Simulation summary

When Si3Ge5 (space group R3m, No. 160) (+1.5% (0001) biaxial strain) is calculated with HSE06, the mean atomic volume is 22.3 Å^3/atom.

We ran AM05 on Ag3NiO6 (space group Cmmm, No. 65) and found that its DOS within ~0.2 eV of EF is 0.748 states/eV per atom.